Al3Sr3Ge2SbO14 in P321, F_O, site 2d at 1/3 2/3 0.82
functional: r2SCAN with HSE06 band edges
full width at half maximum of the emission band at room temperature for hole capture at charge -1: 0.80 eV

Bi2BaO4 in C2/m, Bi_i
functional: r2SCAN+rVV10 with HSE06 band edges
remark: further charges may be stable
photoluminescence linewidth at room temperature for recombination of a conduction-band electron with the defect in charge state +2: 0.49 eV